Calculated properties

Calculations on the (010) face of SnGe3Te4 (Cm, #8) (10.6 Å film) with PBEsol yield a valence band maximum below the vacuum level of 4.62 eV.
Calculations on the (100) face of YSc2InN4 (I-4m2, #119) (11.6 Å film) with PBEsol yield a CBM depth below vacuum of 2.78 eV.
With PBEsol, we obtain for HfVO4 (P-421m, #113) a lattice parameter along the a axis of 4.664 Å, a cell length c of 6.069 Å, a density of 7.381 g/cc, an average nearest-neighbor distance of 1.934 Å and a smallest interatomic separation of 1.887 Å.
Calculations on the (0001) face of quartz-type germanium(IV) oxide (7.6 Å film) with PBE yield a CBM depth below vacuum of 5.38 eV.
Calculations on a neutral vacancy on the Si sublattice (V_Si) (site 2 of 4) in PbSi4C5 (R3m, #160) (30-atom cell) with PBE yield a mean outward NN displacement Δr around the defect of 0.322 Å and a displacement d_max of the most displaced host atom of 0.372 Å.
Calculations on a (0001) thin film of Ba3GaN3 (about 8 Å thick (on the ordered crystal's own axes)) with HSE06 yield a valence band maximum below the vacuum level of 3.36 eV.
With rev-vdW-DF2, we obtain for Cu substituting for Ni (site 1 of 3) in CoNi3Si4 (Pm) (1 in 12) an electronic density of states near the Fermi level (within about 0.4 eV) of 0.286 states/eV per atom.
Calculations on Sr3CaPd4In2 (P1, #1) with PBEsol yield an electronic density of states near the Fermi level (within about 0.4 eV) of 0.463 states/eV per atom and an alloy formation enthalpy from the C2/c parent compounds Sr2Pd2In and Ca2Pd2In of 5.329 meV/atom.
With r²SCAN, we obtain for the (010) surface of Cu2ClBr (Pmc21) (19.9 Å film) a CBM depth below vacuum of 3.99 eV.
With PBE, we obtain for the (11-20) face of Ti3HfCN3 (R3m, #160) (6.2 Å film) an electronic density of states near the Fermi level (within about 0.2 eV) of 0.530 states/eV per atom.
With PBE, we obtain for the (010) face of ditantalum pentoxide (Cmmm, #65) (19.7 Å film) a valence band maximum below the vacuum level of 5.60 eV.
With PBE, we obtain for the (010) surface of PtNiGe2 (P21/c) (11.9 Å film) an E_vac − E_F of 4.70 eV.
Calculations on HgZnSe2 (P63mc, #186) with PBEsol yield an average volume per atom of 25.5 A^3/atom.
With PBE, we obtain for MgZnSe2 (P63mc) an average volume per atom of 25.3 A^3/atom.
With LDA, we obtain for the (0001) face of C40 niobium disilicide (11.0 Å film) an electronic density of states near the Fermi level (within about 0.2 eV) of 0.789 states/eV per atom.
Calculations on a freestanding sheet of 12R-plumbous iodide (2 layers) with PBE+D3(BJ) yield a CBM depth below vacuum of 3.76 eV.
Calculations on Hf substituting for Nb in D022 NbAl3 (I4/mmm) (1 in 9) with PBE yield an electronic density of states near the Fermi level (within about 0.4 eV) of 0.187 states/eV per atom.
Calculations on the (010) face of HfZrCN (P21/m, #11) (6.5 Å film) with PBEsol yield an E_vac − E_F of 3.43 eV.
With PBE, we obtain for a (100) thin film of HfTiSi2 (about 7 Å thick (on the ordered crystal's own axes)) an electronic density of states near the Fermi level (within about 0.2 eV) of 0.609 states/eV per atom.
With HSEsol, we obtain for the (0001) face of MoSn2 (P6222, #180) (9.8 Å film) (remark: doubtful) an E_vac − E_F of 4.01 eV.
With PBE, we obtain for a (110) thin film of boron monophosphide (about 10 Å thick) a CBM depth below vacuum of 5.07 eV.
With PET-OMat-S (machine-learned potential), we obtain for Ti3CrMo2N6 (P-6, #174) an average volume per atom of 10.3 A^3/atom.
Calculations on a freestanding sheet of Ga2TeSe (P3m1, #156) (3 layers) with PBE+D3(BJ) (remark: doubtful) yield a valence band maximum below the vacuum level of 5.18 eV.
Calculations on the (010) face of SiGe (Cm, #8) (7.9 Å film, hydrogen-capped) with BLYP yield a CBM depth below vacuum of 3.14 eV.
Calculations on a freestanding sheet of alpha-germanium(II) selenide (Pnma, #62) (3 layers) with rev-vdW-DF2 yield a cleavage energy of 0.51 J m⁻².
With r²SCAN, we obtain for Pd-site Ag (Ag_Pd) in cubic Laves phase SrPd2 (Fd-3m, #227) (1 in 16) (remark: doubtful: it includes the strain energy of another functional's geometry) a ΔE_sub of 0.57 eV.
With PBEsol, we obtain for a neutral vacancy on the Au sublattice (V_Au) in CsAuSe (Cmcm, #63) (24-atom cell) a mean outward NN displacement Δr around the defect of 0.117 Å and a displacement d_max of the most displaced host atom of 0.354 Å.
With PBEsol, we obtain for TiTa2AlC2 (P3m1, #156) a ΔH_f of -0.73 eV/atom.
With LDA, we obtain for the (11-20) face of Ga2AlP3 (P3m1, #156) (5.7 Å film) a valence band maximum below the vacuum level of 5.66 eV.
Calculations on a (100) thin film of vanadium(IV) oxide (about 9 Å thick, with Se for the outermost O) with optB86b-vdW yield an electronic density of states near the Fermi level (within about 0.2 eV) of 0.464 states/eV per atom, a spin polarization ratio near the Fermi energy of 72.82 % and a largest on-site spin moment of 1.439 Bohr magnetons.
Calculations on a freestanding sheet of CoNiBr4 (C2/m, #12) (2 layers) with AM05 yield a calculated E_g of 0.00 eV.
Calculations on the (010) face of IrPtSi2 (P21/m, #11) (7.1 Å film) with PBEsol yield a surface energy σ of 2.17 J m⁻².